Calculated properties

Within MS1, S1 Sb2 Se2 (space group No. 12) (remark: doubtful: it includes the strain energy of another functional's geometry) is found to have a formation energy of -0.2 eV per atom.
Al3P2As (space group P3m1) was studied in PET-OMat-S (machine-learned potential), where its formation energy equals -0.6 eV per atom.
AgCuAl2Te4 (space group I-42m) was studied in PET-OMat-S+D3(BJ) (machine-learned potential) (remark: without LO-TO splitting), where its highest optical phonon frequency at Γ equals 342 cm^-1.
Within DFT (r2SCAN), Ba2ScSbO6 (space group Fm-3m) (+0.75% biaxial strain in the (001) plane) is found to have a volumetric mass density of 6.359 g/cm3, a mean NN distance of 2.193 Å, a shortest O–neighbor distance in the first coordination shell of 1.993 Å, a d_max from O to its first coordination shell of 2.133 Å and a strain component in the direction normal to (001) of -0.474 %. When unstrained Ba2ScSbO6 (tetragonal) is measured, the density is 6.54 g/cm³.
Ag1 Cu4 Sn1 (space group No. 216) was studied in optB86b-vdW, where its average DOS within approximately ±0.2 eV of the Fermi level equals 0.395 states/eV per atom.
Al3 Ga1 N2 Sb2 (space group No. 35) was studied in DFT (r2SCAN), where its average DOS within approximately ±0.2 eV of the Fermi level equals 0.201 states/eV per atom.
Within r²SCAN+rVV10, Pb2 S2 Se1 Sn2 Te1 (space group No. 6) (under uniaxial strain of +1.2% in the [100] direction) is found to have a lowest optical phonon frequency at Γ (imaginary shown as negative) of 26.47 cm^-1.
Br5 Cl1 In1 Sr2 Tl1 (space group No. 1) was studied in DFT-PBEsol, where its static dielectric constant ε0 equals 10.
As1 Cs2 Li1 Na3 P1 (space group No. 6) was studied in WC, where its hole effective mass mh* harmonically averaged over directions equals 0.982 mₑ and its mixing energy relative to Cs₂Na₃LiAs₂ and Cs₂Na₃LiP₂ in the Pm structure equals 2.081 meV per atom.
Al2 Co1 Fe1 Mn2 (space group No. 139) was studied in DFT-PBEsol, where its atomic volume equals 12 Å^3/atom.
Within DFT (r2SCAN), Pd2 Zn1 Zr1 (space group No. 139) is found to have an electron-phonon resistivity at 300 K of 35 uOhm cm.
Ge1 Hf1 O7 Si1 Sn1 (space group No. 1) (under uniaxial strain of -2.4% in the [001] direction) was studied in DFT (r2SCAN), where its lattice parameter a equals 4.794 Å, its unit-cell parameter b equals 5.593 Å, its unit-cell edge length c equals 5.494 Å, its volumetric mass density equals 5.944 g/cm3, its mean NN distance equals 1.764 Å and its shortest O–neighbor distance in the first coordination shell equals 1.629 Å.
Au1 Ga1 Hg1 Y1 (space group No. 216) was studied in hybrid DFT (HSE06), where its average DOS within approximately ±0.2 eV of the Fermi level equals 0.327 states/eV per atom, its shear modulus (VRH average) equals 16.80 GPa, its Hill-averaged Young's modulus equals 47.17 GPa, its elastic constant C11 equals 94.93 GPa, its elastic constant C12 equals 75.42 GPa and its elastic constant C44 equals 24.18 GPa.
Within hybrid DFT (HSE06), Cu6 S4 Se4 Sn1 W1 (space group No. 44) (biaxially strained by +2.4% in the (010) plane) is found to have a calculated energy gap of 1.3 eV.
Bi1 Cd1 Sb1 Te1 (space group No. 160) was studied in hybrid DFT (HSE06), where its formation energy equals -0.2 eV per atom.
Ag1 Cu6 Pt1 (space group No. 123) was studied in r²SCAN-L, where its average DOS within approximately ±0.2 eV of the Fermi level equals 0.262 states/eV per atom.